At the r2SCAN+rVV10 level, LaAgGeTe₃ (P2₁/m, no. 11) (remark: without LO-TO splitting) shows a top optical phonon of 153 cm-1.

According to r2SCAN meta-GGA, Ag₂HfS₃ (Cmce, no. 64) (remark: without LO-TO splitting) has a top optical phonon of 340 cm-1.

According to r2SCAN meta-GGA, Sr3Al2N4 (C2/c) (remark: without LO-TO splitting) has a top optical phonon of 720 cm-1.

At the r2SCAN+rVV10 level, Eu₄As₂O (I4/mmm, no. 139) (remark: without LO-TO splitting) shows a top optical phonon of 367 cm-1.

At the r2SCAN meta-GGA level, YNb₃S₆ (P6₃/mcm, no. 193) (remark: without LO-TO splitting) shows a top optical phonon of 426 cm-1.

At the r2SCAN meta-GGA level, CuZnF₅ (C2/c, no. 15) (remark: has imaginary modes; without LO-TO splitting) shows a top optical phonon of 593 cm-1.

At the r2SCAN+U level, ZnCrO(PO4) (C2/c) (remark: without LO-TO splitting) shows a top optical phonon of 1087 cm-1.

According to r2SCAN meta-GGA, MgMoO4·H2O (P-1) (remark: without LO-TO splitting) has a top optical phonon of 3651 cm-1.